Calculations on the initial uptake of SnCl4 with no inhibitor on clean p(2×2)-reconstructed Si(100) surface with asymmetric dimers compared with amorphous Al2O3 bearing 7.2 OH groups per nm² (gas-phase precursor at a pressure of 10 Pa) with transition-state theory on rev-vdW-DF2//r2SCAN+rVV10 (no better than guessing on published processes) (remark: this method missed its lab check on sticking probabilities; first steps on ideal surfaces, not a film's selectivity; one patch of a glass that a learned potential made; the slab has a lower form; this approach missed its lab check on selectivity; uptake on bare Si may be too high) yield a Δlog₁₀(uptake rate) at 250 °C (bare Si minus Al2O3) of 0.8, a Δlog₁₀(uptake rate) at 400 °C (bare Si minus Al2O3) of 1.4 and a Δlog₁₀(uptake rate) at 550 °C (bare Si minus Al2O3) of 2.1.